{"compound": "orthorhombic magnesium cadmium zinc oxide MgCd2ZnO4", "space_group": "#74", "method": "GW (G0W0 from r2SCAN)", "QP renormalization factor Z_VBM": 0.76, "spectral weight of the quasiparticle peak at the CBM": 0.82}
{"compound": "Sr5Mg4In4", "space_group": "I4/m", "method": "r²SCAN", "magnetic polarization J [T]": 0.001, "spin polarization at the Fermi level [%]": -17}
{"compound": "rhombohedral thallium strontium rhodium oxide TlSr3RhO6", "space_group": "#167", "method": "r²SCAN", "Rh–O nearest-neighbor distance [Å]": 2.06, "Tl–O nearest-neighbor distance [Å]": 2.32, "Sr–O nearest-neighbor distance [Å]": 2.56}
{"compound": "tetragonal rhodium antimonide Rh3Sb", "space_group": "#139", "method": "HSE", "largest sphere-integrated Rh moment magnitude [μB]": 0.98}
{"compound": "Ca2LaCu2Zn2Si4", "space_group": "Immm", "method": "r²SCAN", "incompressibility [GPa]": 80}
{"compound": "tetragonal Nb-Mn-Pd compound NbMnPd6", "space_group": "#123", "method": "r²SCAN", "average partial charge on niobium by Bader partitioning [e]": 1.55, "average partial charge on manganese by Bader partitioning [e]": 0.93, "average partial charge on palladium by Bader partitioning [e]": -0.41}
{"compound": "orthorhombic TeSe", "space_group": "#63", "method": "r2SCAN+rVV10", "σ_abs/V for a small spherical nanoparticle in water at λ = 400–700 nm [μm²/μm³]": 3.7, "σ_abs/V for a small spherical nanoparticle in water at λ = 700–1350 nm [μm²/μm³]": 0.65}
{"compound": "tetragonal gold tin phosphide AuSn3P2", "space_group": "#139", "method": "r²SCAN", "shear modulus [GPa]": 34.3, "modulus of elasticity in tension [GPa]": 90.3, "Poisson's coefficient ν": 0.31, "D_calc [g/cm3]": 7.76, "B [GPa]": 81.1, "A^U": 1.6}
{"compound": "cubic Er-Cu-Ag compound ErCu4Ag", "space_group": "#216", "method": "r²SCAN", "average partial charge on erbium by Bader partitioning [e]": 1.59, "average partial charge on copper by Bader partitioning [e]": -0.30, "average partial charge on silver by Bader partitioning [e]": -0.41}
{"compound": "tetragonal Ba-Au-Zn-Ga compound Ba2Au3ZnGa4", "space_group": "#115", "method": "r²SCAN", "number of electrons in occupied 5p states per Ba atom": 6.0, "DOS-weighted average of E − EF over occupied Ba 5p states [eV]": -13.44, "number of electrons in occupied 5d states per Au atom": 9.6, "DOS-weighted average of E − EF over occupied Au 5d states [eV]": -4.92, "number of electrons in occupied 3d states per Zn atom": 10, "DOS-weighted average of E − EF over occupied Zn 3d states [eV]": -7.35}
{"compound": "rhombohedral potassium platinum fluoride K6PtF12", "space_group": "#148", "method": "r²SCAN", "average partial charge on potassium by Bader partitioning [e]": 0.90, "average partial charge on platinum by Bader partitioning [e]": 2.02, "average partial charge on fluorine by Bader partitioning [e]": -0.62}
{"compound": "tetragonal scandium silver oxide Sc3AgO", "space_group": "#140", "method": "r²SCAN", "number of electrons in occupied 3d states per Sc atom": 1.8, "DOS-weighted average of E − EF over occupied Sc 3d states [eV]": -1.88, "number of electrons in occupied 4d states per Ag atom": 9.7, "DOS-weighted average of E − EF over occupied Ag 4d states [eV]": -5.30, "number of electrons in occupied 2p states per O atom": 5.0, "DOS-weighted average of E − EF over occupied O 2p states [eV]": -6.86}
{"compound": "orthorhombic Rh-Pt-Zn compound RhPtZn6", "space_group": "#25", "method": "r²SCAN", "average volume per atom [Å³ per atom]": 13.8}
{"compound": "CaPtZn", "space_group": "P-62m", "method": "r²SCAN", "average partial charge on calcium by Bader partitioning [e]": 1.37, "average partial charge on platinum by Bader partitioning [e]": -1.54, "average partial charge on zinc by Bader partitioning [e]": 0.17}
{"compound": "hexagonal Lu-Ga compound Lu5Ga3", "space_group": "#193", "method": "r²SCAN", "CIE 1976 lightness": 78, "CIE 1976 a* coordinate": -3, "b*": 3, "CIELAB chroma": 4}
{"compound": "orthorhombic lanthanum vanadium selenide LaVSe3", "space_group": "#62", "method": "r²SCAN", "average vanadium spin moment with its induced spin polarisation included [μB]": 2}
{"compound": "trigonal Ca3Al3NbSi2O14", "space_group": "#150", "method": "r2SCAN + SOC", "hole-band spin splitting [meV]": 10, "SOC-induced conduction-band spin splitting [meV]": 0.00}
{"compound": "tetragonal Eu-Al compound EuAl4", "space_group": "#139", "method": "r²SCAN", "σ_abs/V for a small spherical nanoparticle in water at λ = 400–700 nm [μm²/μm³]": 9.3, "σ_abs/V for a small spherical nanoparticle in water at λ = 700–1350 nm [μm²/μm³]": 4.5}
{"compound": "Mn3(AsO4)(OH)4", "space_group": "Pnma", "method": "r2SCAN+U shifted to the HSE06 gap", "refractive index n along [100] at λ = 589 nm": 1.82, "index of refraction for b-polarized light (589 nm)": 1.79, "refractive index for 589 nm light polarised parallel to the c-axis": 1.86, "experiment": "refractive index 1.801 (flinkite, at 589 nm)"}
{"compound": "orthorhombic niobium arsenide NbAs", "space_group": "#62", "method": "r²SCAN", "average Bader volume per Nb atom [Å^3]": 14.8, "average Bader volume per As atom [Å^3]": 21.3}
{"compound": "orthorhombic tantalum nickel boride Ta2NiB3", "space_group": "#69", "method": "r²SCAN", "average partial charge on tantalum by Bader partitioning [e]": 1.65, "average partial charge on nickel by Bader partitioning [e]": -0.97, "average partial charge on boron by Bader partitioning [e]": -0.77}
{"compound": "rhombohedral nickel palladium selenide NiPd4Se8", "space_group": "#166", "method": "r²SCAN", "Pd–Se nearest-neighbor distance [Å]": 2.50, "Ni–Se nearest-neighbor distance [Å]": 2.52}
{"compound": "monoclinic DyCu(TeO3)2Cl", "space_group": "#14", "method": "r2SCAN+U", "average Bader volume per Dy atom [Å^3]": 13.0, "average Bader volume per Cu atom [Å^3]": 10.7, "average Bader volume per Te atom [Å^3]": 20.6, "average Bader volume per Cl atom [Å^3]": 32.3, "average Bader volume per O atom [Å^3]": 14.1}
{"compound": "cubic Ca-Rh-Sn compound Ca3Rh4Sn4", "space_group": "#217", "method": "r²SCAN", "spectral position of the reflectivity minimum [nm]": 400, "R at the reflectance dip [%]": 37}
{"compound": "ScFeRu2C", "space_group": "P4/mmm", "method": "r²SCAN", "average imaginary part of the interband relative permittivity (800–2500 nm)": 30}
{"compound": "trigonal CrTeCl", "space_group": "#156", "method": "r2SCAN+rVV10 shifted to the HSE06 gap", "refractive index for 589 nm light polarised normal to the c axis": 3.77, "refractive index for 589 nm light polarised parallel to the c-axis": 3.11}
{"compound": "cubic Ti-Co-Rh compound TiCo4Rh", "space_group": "#216", "method": "r²SCAN", "magnetic moment at the Ti site [μB]": -0.78, "magnetic moment at the Co site [μB]": 1.90, "magnetic moment at the Rh site [μB]": 0.75}
{"compound": "monoclinic Re2PCl13", "space_group": "#11", "method": "r2SCAN+rVV10", "average volume per atom [Å³ per atom]": 25.7}
{"compound": "trigonal Pd-Pt-Al compound PdPtAl3", "space_group": "#156", "method": "r²SCAN", "E_f [eV per atom]": -0.95}
{"compound": "trigonal thallium silver technetium chloride TlAgTcCl6", "space_group": "#163", "method": "r2SCAN+rVV10", "energy separation to the next valence band of the same spin [eV]": 0.00}
{"compound": "monoclinic thallium cerium palladium selenide TlCePdSe3", "space_group": "#11", "method": "r2SCAN+rVV10", "E_f [eV per atom]": -1.08}
{"compound": "Ti6GaAl5", "space_group": "P2/m", "method": "r²SCAN", "average Bader volume per Ti atom [Å^3]": 12.8, "average Bader volume per Ga atom [Å^3]": 21.7, "average Bader volume per Al atom [Å^3]": 18.7}